Calculated properties

[PBE0-D3(BJ)//ωB97X-D3(BJ)] the gas-phase dissociative ionization e⁻ + Si(NMe2)3(NEtMe) → Si(NMe2)2(NEtMe) + NMe2⁺ (rearranged) + 2 e⁻ (remark: not checked against measurements): thermochemical threshold at 0 K = 9.90 eV
[ωB97M-V//ωB97X-D3(BJ)] the gas-phase dissociative electron attachment e⁻ + AsMe2(OSiMe3) → AsMe(OSiMe3) + CH3⁻ (remark: not checked against measurements): thermochemical threshold at 0 K = 2.67 eV
[B2GP-PLYP-D3(BJ)//ωB97X-D3(BJ)] the gas-phase ion-pair formation e⁻ + P(NEtMe)2(OH) → P(NEtMe)(OH)⁻ + NEtMe⁺ (rearranged) + e⁻ (remark: not checked against measurements): thermochemical threshold at 0 K = 7.71 eV
[r²SCAN-D4//ωB97X-D3(BJ)] gas-phase dissociative ionization of TeH[N(SiMe3)2] by electron impact into TeH⁺, neutral N(SiMe3)2 and 2 electrons, hmds: bis(trimethylsilyl)amido (remark: not checked against measurements): thermochemical threshold at 0 K = 11.11 eV
[CCSD(T)//ωB97X-D3(BJ)] gas-phase dissociative ionization e⁻ + PCl2(OtBu) → PCl2⁺ + OtBu + 2 e⁻ (remark: not checked against measurements): thermochemical threshold at 0 K = 12.35 eV
[B2GP-PLYP-D3(BJ)//ωB97X-D3(BJ)] gas-phase dissociative ionization e⁻ + ScEt2(OH) → ScEt(OH) + C2H5⁺ + 2 e⁻ (remark: not checked against measurements): thermochemical threshold at 0 K = 10.87 eV
[PBE0-D3(BJ)//ωB97X-D3(BJ)] gas-phase dissociative ionization of AlCl2[N(SiMe3)2] by electron impact into AlCl2⁺, neutral N(SiMe3)2 and 2 electrons, hmds: bis(trimethylsilyl)amido (remark: not checked against measurements): thermochemical threshold at 0 K = 12.64 eV
[ωB97M-V//ωB97X-D3(BJ)] gas-phase ion-pair formation e⁻ + Ge(hmds)2 → Ge(hmds)⁺ + hmds⁻ + e⁻, hmds: bis(trimethylsilyl)amido (remark: not checked against measurements): thermochemical threshold at 0 K = 6.63 eV
[B2GP-PLYP-D3(BJ)//ωB97X-D3(BJ)] gas-phase dissociative ionization e⁻ + YH(NMe2)2 → Y(NMe2)2⁺ + H + 2 e⁻ (remark: not checked against measurements): thermochemical threshold at 0 K = 8.13 eV
[PBE0-D3(BJ)//ωB97X-D3(BJ)] gas-phase dissociative electron attachment e⁻ + CoCp(CO)(thf) → Co(CO)(thf)⁻ (as loosely held pieces) + Cp, thf: tetrahydrofuran (remark: not checked against measurements; a ground state's spin is unsure): thermochemical threshold at 0 K = 3.20 eV
[r²SCAN-D4//ωB97X-D3(BJ)] gas-phase ion-pair formation e⁻ + CoCp(CO)(NCMe) → CoCp(NCMe)⁻ + CO⁺ + e⁻, NCMe: acetonitrile (remark: not checked against measurements; the double hybrid and the other functionals disagree; a ground state's spin is unsure): thermochemical threshold at 0 K = 14.30 eV
[CCSD(T)//ωB97X-D3(BJ)] gas-phase ion-pair formation e⁻ + BMe2(NC4H8) → BMe(NC4H8)⁺ + CH3⁻ + e⁻, ligand: pyrrolidino (remark: not checked against measurements): thermochemical threshold at 0 K = 9.86 eV
[B2GP-PLYP-D3(BJ)//ωB97X-D3(BJ)] the gas-phase ion-pair formation e⁻ + LaPhCl2 → LaCl2⁺ + Ph⁻ + e⁻ (remark: not checked against measurements): thermochemical threshold at 0 K = 8.32 eV
[ωB97M-V//ωB97X-D3(BJ)] gas-phase dissociative ionization e⁻ + TiPh(OMe)3 → TiPh(OMe)2⁺ (rearranged) + OCH3 + 2 e⁻ (remark: not checked against measurements): thermochemical threshold at 0 K = 10.58 eV
[B2GP-PLYP-D3(BJ)//ωB97X-D3(BJ)] gas-phase dissociative electron attachment e⁻ + TeMePh → TeMe⁻ + Ph (remark: not checked against measurements): thermochemical threshold at 0 K = 1.14 eV
[CCSD(T)//ωB97X-D3(BJ)] gas-phase dipolar dissociation e⁻ + PtBr2(CO)2 → PtBr2(CO)⁻ + CO⁺ + e⁻ (remark: not checked against measurements): thermochemical threshold at 0 K = 12.47 eV
[CCSD(T)//ωB97X-D3(BJ)] Cl-atom loss on electron ionization of gaseous WClBr4 (products: WBr4⁺ + Cl + 2 e⁻) (remark: not checked against measurements; some of this molecule's thresholds have a large triples correction): thermochemical threshold at 0 K = 10.44 eV
[B2GP-PLYP-D3(BJ)//ωB97X-D3(BJ)] gas-phase ion-pair formation e⁻ + V(tBu)Cl3 → V(tBu)Cl2⁺ + Cl⁻ + e⁻ (remark: not checked against measurements; spin-contaminated): thermochemical threshold at 0 K = 7.79 eV
[CCSD(T)//ωB97X-D3(BJ)] gas-phase dissociative ionization e⁻ + PGMEA → CH3OCH2CH(CH3)OCO⁺ (as loosely held pieces) + CH3 + 2 e⁻, parent molecule: 1-methoxy-2-propyl acetate: thermochemical threshold at 0 K = 9.88 eV
[r²SCAN-D4//ωB97X-D3(BJ)] gas-phase dissociative ionization e⁻ + Mo(NMe2) → Mo + NMe2⁺ (rearranged) + 2 e⁻ (remark: not checked against measurements): thermochemical threshold at 0 K = 8.06 eV
[B2GP-PLYP-D3(BJ)//ωB97X-D3(BJ)] the gas-phase ion-pair formation e⁻ + NbCl4(NEtMe) → NbCl4⁻ + NEtMe⁺ (rearranged) + e⁻ (remark: not checked against measurements): thermochemical threshold at 0 K = 5.44 eV
[ωB97M-V//ωB97X-D3(BJ)] gas-phase dissociative electron attachment e⁻ + WOCl4(NCMe) → WCl4(NCMe)⁻ (rearranged) + O, NCMe: acetonitrile (remark: not checked against measurements): thermochemical threshold at 0 K = 3.34 eV
[r²SCAN-D4//ωB97X-D3(BJ)] gas-phase DEA of TiCl4·py with loss of a neutral chlorine atom to give [TiCl3·py]⁻, py: pyridine (remark: not checked against measurements): thermochemical threshold at 0 K = 1.73 eV
[PBE0-D3(BJ)//ωB97X-D3(BJ)] gas-phase ion-pair formation e⁻ + Mo(NtBu)2(NMe2) → Mo(NtBu)2⁻ + NMe2⁺ (rearranged) + e⁻ (remark: not checked against measurements): thermochemical threshold at 0 K = 8.12 eV
[B2GP-PLYP-D3(BJ)//ωB97X-D3(BJ)] gas-phase dissociative ionization e⁻ + Co(CO)2(NO)(thf) → Co(CO)(NO)(thf) + CO⁺ + 2 e⁻, thf: tetrahydrofuran (remark: not checked against measurements): thermochemical threshold at 0 K = 15.71 eV
[PBE0-D3(BJ)//ωB97X-D3(BJ)] gas-phase dissociative electron attachment e⁻ + TeCl(OtBu) → Te(OtBu)⁻ + Cl (remark: not checked against measurements): thermochemical threshold at 0 K = 0.99 eV
[ωB97M-V//ωB97X-D3(BJ)] gas-phase dissociative ionization e⁻ + ScCl2(NHtBu) → ScCl2⁺ + NHtBu + 2 e⁻ (remark: not checked against measurements): thermochemical threshold at 0 K = 11.30 eV
[B2GP-PLYP-D3(BJ)//ωB97X-D3(BJ)] gas-phase ion-pair formation e⁻ + LaCl2(NMe2) → LaCl2⁻ + NMe2⁺ (rearranged) + e⁻ (remark: not checked against measurements): thermochemical threshold at 0 K = 8.19 eV
[B2GP-PLYP-D3(BJ)//ωB97X-D3(BJ)] gas-phase dissociative electron attachment e⁻ + Pt(OH)(hfac) → Pt(hfac) + OH⁻, hfac: hexafluoroacetylacetonato (remark: not checked against measurements): thermochemical threshold at 0 K = 1.71 eV
[ωB97M-V//ωB97X-D3(BJ)] gas-phase dissociative ionization e⁻ + CrCp(CO)2(NO) → CrCp(CO)(NO) + CO⁺ + 2 e⁻ (remark: not checked against measurements; the double hybrid and the other functionals disagree; spin-contaminated): thermochemical threshold at 0 K = 15.34 eV
[ωB97M-V//ωB97X-D3(BJ)] gas-phase dissociative ionization e⁻ + Cu(Me-amd)2 → Cu(Me-amd)⁺ + Me-amd + 2 e⁻, Me-amd: N,N'-dimethylacetamidinato (remark: not checked against measurements): thermochemical threshold at 0 K = 9.60 eV
[CCSD(T)//ωB97X-D3(BJ)] gas-phase dissociative electron attachment e⁻ + InF3(NHMe2) → InF3⁻ + HNMe2 (remark: not checked against measurements): thermochemical threshold at 0 K = -0.73 eV